Calculated properties

Formula, Case, Method, Remark, Result
amorphous SiO2, "reaction Si-O + CH3OH → Si-OCH3 + H-O of one molecule with one Si-O bond, at one 1.62 Å bond picked for a low product, with the attacked Si bonded to 4 O, and the leaving O to 2 Si at an angle of 143° to the bond, with the molecule beside it, before it reacts", r²SCAN+rVV10, a learned potential made the glass, distance between the attacked Si and the leaving O 1.62 Å; interatomic distance from the attacked Si center to the O of the reacting molecule 2.77 Å; distance d(O–H) between the molecule's O and the H being transferred 0.97 Å; distance between the leaving O and the transferred H 3.20 Å
Si27C18O45H54 model of porous organosilicate glass (SiCOH) with two methyls for every three silicon atoms, "reaction Si-O + HCl → Si-Cl + H-O of one molecule with one Si-O bond, at one 1.63 Å bond picked for a low product, with the attacked Si bonded to 3 O and 1 C, and the leaving O to 2 Si at an angle of 151° to the bond, in the product", r²SCAN+rVV10, the glass is a bond-switching model, distance between the attacked Si and the leaving O 4.38 Å; interatomic distance from the attacked Si center to the Cl of the reacting molecule 2.07 Å; distance d(Cl–H) between the molecule's Cl and the H being transferred 2.35 Å; distance between the leaving O and the transferred H 0.97 Å